DFT results

Q: What does r2SCAN+rVV10 give for CaIr2Si2 [I4/mmm]?
A: The average volume per atom is 16.5 Å³ per atom.

Task: estimate the anisotropic Eliashberg theory in PBEsol result for B2 ScPt.
Answer: superconducting transition temperature from anisotropic Eliashberg theory 3.1 K

Task: estimate the HSE result for Br1 O2 Sb1 Sr1 [Cmcm].
Answer: calculated E_g (direct) 4.06 eV, ρ 5.28 g/cm³ and decomposition energy ΔE_d (compound minus competing phases) -49 meV atom⁻¹

Task: estimate the r2SCAN+rVV10 result for cinnabar-type HgSe [P3221].
Answer: electron density-of-states effective mass 0.60 m_e, effective electron mass m_n* in the direction of lowest mass 0.32 m_e, largest principal value of the conduction-band effective mass tensor 0.65 m_e, vertical energy gap from the conduction band edge to the next band up 2.10 eV, hole DOS mass 3.80 m_e and minimum eigenvalue of the hole effective-mass tensor 1.14 m_e
In the lab, HgSe (F-43m) shows an electron mass of 0.03 m_e (density-of-states). In the lab, HgSe (zinc blende, F-43m) shows a hole mass of 0.78 m_e (single value).